Computed values

Ga_Zn at the 180° domain wall parallel to (10-10) in hexagonal wurtzite ZnO, zigzag-type IDB*, defect charge state +1, defect coverage of one per 101 Å² of wall, planar wall displacement by HSE06 on r2SCAN+rVV10 geometries (remark: not checked against measurements; uncorrected for its images' field, which can attract the wall) -> barrier to the wall stepping through the defect in the more favourable direction 1.416 eV, energy barrier for the domain wall to step through the defect in the harder direction 1.550 eV, overall DW propagation barrier across the defect site (easier direction) 1.563 eV, overall migration barrier of the domain wall past the defect in the harder direction 1.579 eV
Mg in place of Ga at the 180° domain wall on (21-30) in wurtzite GaN, an IDB* with a kink every 2½ cells, whose step moves those kinks, charge -1, one defect per 87 Å² of wall by r2SCAN on r2SCAN+rVV10 geometries (remark: not checked against measurements; uncorrected for its images' field, which can attract the wall) -> barrier to the wall stepping through the defect in the more favourable direction 1.056 eV, energy barrier for the domain wall to step through the defect in the harder direction 1.060 eV, overall DW propagation barrier across the defect site (easier direction) 1.226 eV, overall migration barrier of the domain wall past the defect in the harder direction 1.280 eV
Ta in place of Hf paired with N in place of O at the 180° domain wall on (010) in polar orthorhombic (Pca21) Hf0.5Zr0.5O2, Pbca-like wall with tetragonal mode reversed and polar layers in registry, layered cation order along c, q = 0, defect pair at (0, 0, 0) and (0.25, -0.25, -0.25) in the nonpolar parent cell, 3-fold coordinated O site, one pair per 53 Å² of wall, wall motion with O passing through the cation plane by HSE06 on r2SCAN+rVV10 geometries (remark: not checked against measurements) -> barrier to the wall stepping through the defect in the more favourable direction 0.872 eV, energy barrier for the domain wall to step through the defect in the harder direction 1.191 eV, overall DW propagation barrier across the defect site (easier direction) 0.872 eV, overall migration barrier of the domain wall past the defect in the harder direction 1.230 eV, domain-wall motion barrier without the defect, for the same wall area 0.849 eV
Y in place of Hf at the 180° domain wall on (100) in polar orthorhombic (Pca21) HfO2, with the tetragonal pattern kept and the polar layers in register, charge -1, defect at (0, 0, 0) of the non-polar parent's cell, one defect per 51 Å² of wall, wall moving with oxygen staying in its cation tetrahedron by HSE06 on r2SCAN+rVV10 geometries (remark: not checked against measurements; the fixed cell favours places midway through a step; depends on the cell's width; uncorrected for its images' field, which can attract the wall) -> barrier to the wall stepping through the defect in the more favourable direction 0.067 eV, energy barrier for the domain wall to step through the defect in the harder direction 0.070 eV, overall DW propagation barrier across the defect site (easier direction) 0.410 eV, overall migration barrier of the domain wall past the defect in the harder direction 0.413 eV
substitutional W_Hf defect at the (010) 180° domain wall of Pca2_1 Hf0.5Zr0.5O2, tetragonal distortion pattern retained, polar layers in registry, cations ordered in alternating (001) planes, q = +2, defect at fractional coordinates (0, 0, 0) of the nonpolar parent, 53 Å² of wall per defect, wall migration without O atoms leaving their cation tetrahedra by r2SCAN+rVV10 (remark: not checked against measurements; the wall slides freely from some places; uncorrected for its images' field, which can attract the wall) -> barrier to the wall stepping through the defect in the more favourable direction 0.327 eV, energy barrier for the domain wall to step through the defect in the harder direction 0.617 eV, overall DW propagation barrier across the defect site (easier direction) 0.766 eV, overall migration barrier of the domain wall past the defect in the harder direction 0.766 eV
Sc in place of Ga paired with a vacancy of N at the 180° domain wall on (21-30) in wurtzite GaN, an IDB* with a kink every 2½ cells, whose step moves those kinks, charge +1, defect at (0.333, 0.667, 0) and (0.333, 0.667, -0.5) of the non-polar parent's cell, one defect per 87 Å² of wall by LDA on r2SCAN+rVV10 geometries (remark: not checked against measurements; uncorrected for its images' field, which can attract the wall) -> barrier to the wall stepping through the defect in the more favourable direction 0.541 eV, energy barrier for the domain wall to step through the defect in the harder direction 0.551 eV, overall DW propagation barrier across the defect site (easier direction) 1.578 eV, overall migration barrier of the domain wall past the defect in the harder direction 1.634 eV
substitutional Ta_Hf defect at the (010) 180° domain wall of Pca2_1 HfO2, defect of charge +1 at (0, 0, 0) in paraelectric parent coordinates, one per 53 Å² of Pbca-like wall, tetragonal pattern inverted, polar layers unshifted, oxygen traversing the cation plane as the wall advances by r2SCAN on r2SCAN+rVV10 geometries (remark: not checked against measurements; uncorrected for its images' field, which can attract the wall) -> barrier to the wall stepping through the defect in the more favourable direction 0.939 eV, energy barrier for the domain wall to step through the defect in the harder direction 0.940 eV, overall DW propagation barrier across the defect site (easier direction) 0.995 eV, overall migration barrier of the domain wall past the defect in the harder direction 0.995 eV
Al in place of Ti at the 180° domain wall on (100) in tetragonal BaTiO3, with a and b clamped to SrTiO3, charge -1, defect at (0.5, 0.5, 0.5) of the non-polar parent's cell, one defect per 65 Å² of wall, wall moving held flat by PBEsol on r2SCAN+rVV10 geometries (remark: not checked against measurements; uncorrected for its images' field, which can attract the wall) -> barrier to the wall stepping through the defect in the more favourable direction 0.174 eV, energy barrier for the domain wall to step through the defect in the harder direction 0.174 eV, overall DW propagation barrier across the defect site (easier direction) 0.318 eV, overall migration barrier of the domain wall past the defect in the harder direction 0.319 eV
Ta in place of Al at the 180° domain wall on (21-30) in wurtzite AlN, an IDB* with a kink every 2½ cells, whose step moves those kinks, charge +2, one defect per 82 Å² of wall by r2SCAN+rVV10 (remark: not checked against measurements; uncorrected for its images' field, which can attract the wall) -> barrier to the wall stepping through the defect in the more favourable direction 0.672 eV, energy barrier for the domain wall to step through the defect in the harder direction 0.674 eV, overall DW propagation barrier across the defect site (easier direction) 1.123 eV, overall migration barrier of the domain wall past the defect in the harder direction 1.181 eV
Fe_Al at the 180° domain wall parallel to (10-10) in hexagonal wurtzite AlN, zigzag-type IDB*, defect charge state 0, defect coverage of one per 93 Å² of wall, planar wall displacement by r2SCAN on r2SCAN+rVV10 geometries (remark: not checked against measurements) -> barrier to the wall stepping through the defect in the more favourable direction 3.030 eV, energy barrier for the domain wall to step through the defect in the harder direction 3.111 eV, overall DW propagation barrier across the defect site (easier direction) 3.168 eV, overall migration barrier of the domain wall past the defect in the harder direction 3.184 eV, domain-wall motion barrier without the defect, for the same wall area 3.110 eV
vacancy of oxygen at the 180-degree domain wall on (110) in polar orthorhombic (Pca21) HfO2, with the tetragonal pattern reversed and the polar layers in register, charge 0, defect at (0.25, 0.75, 0.25) of the non-polar parent's cell, 3-fold O site, one defect per 73 Å² of wall, wall moving with oxygen crossing the cation plane by r2SCAN+rVV10 (remark: not checked against measurements; depends on the cell's width) -> barrier to the wall stepping through the defect in the more favourable direction 0.245 eV, energy barrier for the domain wall to step through the defect in the harder direction 0.504 eV, overall DW propagation barrier across the defect site (easier direction) 0.574 eV, overall migration barrier of the domain wall past the defect in the harder direction 0.581 eV, domain-wall motion barrier without the defect, for the same wall area 0.264 eV
a vacancy of O at the 180° domain wall on (100) in tetragonal PbTiO3, with a and b clamped to SrTiO3, charge +2, defect at (0.5, 0.5, 0) of the non-polar parent's cell, one defect per 65 Å² of wall, wall moving held flat by r2SCAN on r2SCAN+rVV10 geometries (remark: not checked against measurements; the defect partly reverses its neighbours; uncorrected for its images' field, which can attract the wall) -> barrier to the wall stepping through the defect in the more favourable direction 0.202 eV, energy barrier for the domain wall to step through the defect in the harder direction 0.202 eV, overall DW propagation barrier across the defect site (easier direction) 0.583 eV, overall migration barrier of the domain wall past the defect in the harder direction 0.584 eV
substitutional W_Hf defect at the (010) 180° domain wall of Pca2_1 HfO2, defect at (0, 0, 0) of the nonpolar prototype cell, charge state +2, one per 53 Å² of a wall that preserves the tetragonal pattern and polar-layer registry and moves with each O staying in its cation tetrahedron by r2SCAN+rVV10 (remark: not checked against measurements; uncorrected for its images' field, which can attract the wall) -> barrier to the wall stepping through the defect in the more favourable direction 0.451 eV, energy barrier for the domain wall to step through the defect in the harder direction 0.705 eV, overall DW propagation barrier across the defect site (easier direction) 0.892 eV, overall migration barrier of the domain wall past the defect in the harder direction 0.893 eV
H_N at the 180° domain wall parallel to (10-10) in hexagonal wurtzite AlN, zigzag-type IDB*, defect charge state +2, defect coverage of one per 93 Å² of wall, planar wall displacement by PBEsol on r2SCAN+rVV10 geometries (remark: not checked against measurements; uncorrected for its images' field, which can attract the wall) -> barrier to the wall stepping through the defect in the more favourable direction 2.277 eV, energy barrier for the domain wall to step through the defect in the harder direction 2.993 eV, overall DW propagation barrier across the defect site (easier direction) 3.408 eV, overall migration barrier of the domain wall past the defect in the harder direction 3.471 eV
Si_Al at the 180° domain wall parallel to (10-10) in hexagonal wurtzite AlN, zigzag-type IDB*, defect charge state +1, defect coverage of one per 93 Å² of wall, planar wall displacement by r2SCAN+rVV10 (remark: not checked against measurements; uncorrected for its images' field, which can attract the wall) -> barrier to the wall stepping through the defect in the more favourable direction 3.595 eV, energy barrier for the domain wall to step through the defect in the harder direction 3.730 eV, overall DW propagation barrier across the defect site (easier direction) 3.636 eV, overall migration barrier of the domain wall past the defect in the harder direction 3.730 eV
Si_Al–C_N pair at the 180° (10-10) domain wall in wurtzite AlN, zigzag inversion domain wall IDB*, charge 0, defect on sites (0.333, 0.667, 0) and (0.333, 0.667, -0.5) of the non-polar prototype cell, one defect in every 93 Å² of wall plane, wall held planar throughout its motion by LDA on r2SCAN+rVV10 geometries (remark: not checked against measurements) -> barrier to the wall stepping through the defect in the more favourable direction 2.271 eV, energy barrier for the domain wall to step through the defect in the harder direction 3.270 eV, overall DW propagation barrier across the defect site (easier direction) 3.162 eV, overall migration barrier of the domain wall past the defect in the harder direction 3.813 eV, domain-wall motion barrier without the defect, for the same wall area 2.976 eV